DFT results

Compound; Symmetry; Case; Method; Remark; Result
Al₆LaLuMn₂; #225; -; r2SCAN meta-GGA; -; "density of states within about 0.2 eV of the Fermi level 0.312 states/eV per atom; shear modulus (Hill average) 50.43 GPa; Young's modulus (Hill average) 128.1 GPa; elastic constant C11 250.1 GPa; elastic constant C12 14.24 GPa; elastic constant C44 26.16 GPa"
Ge₂Ni; #12; +1.5% [100] uniaxial strain; PBEsol+DMFT; -; "largest lasting moment of a d shell in the paramagnet 0.045 μB; largest instantaneous moment of a d shell 0.997 μB; mass enhancement of the quasiparticles 1.113"
CH₇N₇O₄; #7; under 4.5 GPa pressure; DD-r2SCANH; -; calculated band gap 4.90 eV
F₉FeRbZn₃; #188; -; PBE+U; -; volume 19.0 Å³/atom
NbV₅; #164; +1% [0001] uniaxial strain; MACE-MPA-0 (machine-learned potential); -; volume 14.2 Å³/atom
O₆PdSr₂Zr; #225; -; r2SCAN meta-GGA; -; volume 13.1 Å³/atom
GeH2I2; C2/m; -; r2SCAN+rVV10; -; calculated smallest direct gap 2.740 eV
O₈Si₃Ti; #10; (001) biaxial strain, ε = +1%; optB86b-vdW; doubtful; mean electron effective mass 1.14 m_e
Ag₂MnSb₂Se₆; #15; -; MACE-MPA-0 (machine-learned potential); -; "transverse speed of sound in a polycrystal 1.463 km/s; elastic Debye temperature 165.8 K"
CuPtRhTi; #47; under 3 GPa pressure; r2SCAN meta-GGA; -; "density of states within about 0.2 eV of the Fermi level 0.196 states/eV per atom; mean Fermi velocity 4.277 10⁵ m/s"
Cd₄PbS₃Te₂; #8; -; r2SCAN meta-GGA; -; calculated smallest direct gap 1.747 eV
Ga₂In₃N₅; #139; -; HSE06 hybrid DFT; -; "density 8.073 g/cm³; mean distance to the nearest neighbour 2.185 Å; lattice constant a 3.190 Å; lattice constant c 22.39 Å; mean distance from the In site to its 6 nearest neighbours 2.264 Å"
Cu₂LaNi₂Y; #164; -; OFR2; -; density of states within about 0.2 eV of the Fermi level 0.679 states/eV per atom
ReTe₄Ti; #59; -; rev-vdW-DF2; -; calculated band gap 0.00 eV
ilmenite-type CuVO3; R-3; +4.5% uniaxial strain along [0001]; r2SCAN meta-GGA; -; volume 10.1 Å³/atom
C₂MoTa; #187; -; r2SCAN meta-GGA; -; "density of states within about 0.2 eV of the Fermi level 0.504 states/eV per atom; mean Fermi velocity 3.751 10⁵ m/s"